r2SCAN predicts that Li$_{3}$Y$_{7}$Ge$_{2}$S$_{8}$ (R3m, rhombohedral) has a calculated bandgap of 0.0 eV. r2SCAN gives CaLaAl$_{3}$O$_{7}$ (P2$_{1}$, monoclinic) an enthalpy of formation of -3.4 eV per atom. r2SCAN+rVV10 predicts that ordered Hf$_{1.5}$Ti$_{1.5}$Os$_{4}$Sn (Pm-3m, cubic) has a shear modulus G of 135 GPa and an E-modulus of 344 GPa. r2SCAN gives Ba$_{2}$Sr$_{3}$NiCu$_{4}$ (Cmcm, orthorhombic) a cell volume per atom of 29 A^3/atom.